According to DFT-r2SCAN, Li₂Zr₅N₇ [C2/m] has a bulk modulus of 198 GPa.
At the r2SCAN+U level, Mn₂InO₅ [Pbam] shows a bulk modulus of 159 GPa.
At the r2SCAN+rVV10 level, TiSeI [P2₁/c] shows a bulk modulus of 23 GPa.
At the DFT-r2SCAN level, Mn4FeGe3 [P-31m] shows a bulk modulus of 109 GPa.
According to DFT-r2SCAN, YFe2B2 [I4/mmm] has a bulk modulus of 142 GPa.
At the r2SCAN+rVV10 level, NaInGeSiAs₄ [I4̄] shows a bulk modulus of 57 GPa.
According to r2SCAN+rVV10, NaTlBi₂ [P3̄m1] has a bulk modulus of 23 GPa.
According to r2SCAN+D4, LiB (lithium monoboride) [R3̄m] has a bulk modulus of 39 GPa. Experiment gives LiB (P63/mmc) a bulk modulus of 48 GPa.
At the DFT-r2SCAN level, TaVIr₂Ge₂ [P4̄m2] shows a bulk modulus of 208 GPa.
According to r2SCAN+U, Ba3SrNiO5 [P4/nmm] has a bulk modulus of 88 GPa.
According to DFT-PBEsol, Sr6NiIn2 [P-62m] has a bulk modulus of 24 GPa.
According to DFT-r2SCAN, Zr₂OsPtSb₂ [I4̄2d] has a bulk modulus of 154 GPa.